According to r2SCAN meta-GGA, an H that isn't a hydroxyl's at interstitial H (charge 0; with a neutral H atom or a hole on O) in amorphous InGaZnO4 of low density (5.24 g/cm³) (remark: a learned potential made the glass; such forms are almost never the stable ones; some sites ionize in HSE06) has an average isotropic ¹H hyperfine coupling constant over 7 sites of 953 MHz, a ¹H isotropic hyperfine coupling a$_{iso}$ (lowest of 7 sites) of 713 MHz, a max. a$_{iso}$(¹H) over 7 sites of 1225 MHz and a ¹H isotropic HFCC std. dev. (1σ, 7 sites) of 198 MHz.

At the r2SCAN meta-GGA level, an H atom (neighbours Zn at 1.73 Å (which has 4 O); nearest O at 2.24 and 2.44 Å) with the most spin in its sphere at interstitial H (charge 0; as H on metal; nearest metals Zn at 1.7 Å, In at 2.6 Å, In at 2.7 Å, Zn at 3.0 Å and Ga at 3.0 Å) in amorphous phase of In-Ga-Zn-O with 3:1:2 cation stoichiometry (remark: a learned potential made the glass; the structure isn't a minimum in HSE06; this form is never the stable one in HSE06) shows an isotropic hyperfine coupling a$_{iso}$(¹H) of 1004 MHz, a ¹H HFCC (smallest-magnitude principal component) of 1001 MHz, a ¹H HFCC (intermediate-magnitude principal component) of 1005 MHz and a ¹H hyperfine coupling tensor principal component (largest in magnitude) of 1006 MHz.

At the LAK on r²SCAN geometries level, an H atom (neighbours Ga at 1.56 Å (which has 2 O), Ga at 1.96 Å (4 O); nearest O at 2.30 and 2.50 Å) at an O vacancy holding one H (charge 0; as H on metal; the missing O was bonded to 1 Ga and 2 Zn; nearest metals Ga at 1.6 Å, Zn at 1.7 Å, Zn at 2.3 Å, Ga at 3.2 Å and Ga at 3.4 Å) in amorphous gallium-zinc oxide (1:1 Ga:Zn) (remark: not checked against measurements; a learned potential made the glass; this form is never the stable one in HSE06) shows an isotropic hyperfine coupling a$_{iso}$(¹H) of 143 MHz, a ¹H HFCC (smallest-magnitude principal component) of 141 MHz, a ¹H HFCC (intermediate-magnitude principal component) of 142 MHz and a ¹H hyperfine coupling tensor principal component (largest in magnitude) of 146 MHz.

At the LAK on r²SCAN geometries level, an H atom (nearest O at 0.972 and 2.65 Å; its O has Zn at 2.05 Å (which has 4 O), In at 2.30 Å (5 O), In at 2.33 Å (5 O)) at an O vacancy holding two H (charge +1; as one H on metal and a hydroxyl; the missing O was bonded to 2 In and 1 Ga; nearest metals Ga at 1.9 Å, In at 2.4 Å, In at 2.5 Å, Zn at 3.2 Å and Zn at 3.7 Å) in amorphous phase of In-Ga-Zn-O with 5:1:6 cation stoichiometry (remark: not checked against measurements; a learned potential made the glass; this form is never the stable one in HSE06) shows an isotropic hyperfine coupling a$_{iso}$(¹H) of -21.4 MHz, a ¹H HFCC (smallest-magnitude principal component) of 6.6 MHz, a ¹H HFCC (intermediate-magnitude principal component) of -32.1 MHz and a ¹H hyperfine coupling tensor principal component (largest in magnitude) of -38.8 MHz.